{"compound": "NiCuGeAs", "space_group": "R-3m", "system": "(0001) surface", "method": "the study of adsorption in HSE06+D4 (starting from r2SCAN+rVV10's structures)", "adsorption energy of COOH by HSE06+D4 [eV]": -0.36, "adsorption energy of HCOO by HSE06+D4 [eV]": -0.75, "adsorption energy of COOH less that of HCOO by HSE06+D4 [eV]": 0.40}
{"compound": "BiAuTe", "space_group": "P213", "system": "(100) surface", "method": "the study of adsorption in HSE06+D4 (starting from r2SCAN's structures)", "adsorption energy of COOH by HSE06+D4 [eV]": -0.39, "adsorption energy of HCOO by HSE06+D4 [eV]": -1.05, "adsorption energy of COOH less that of HCOO by HSE06+D4 [eV]": 0.65}